Be2OsScB2 in Cmmm by r2SCAN meta-GGA => net magnetic moment 0.00 μB/atom
AuLu4Li3O8 in Pm by HSE06 hybrid DFT => net magnetic moment 0.00 μB/atom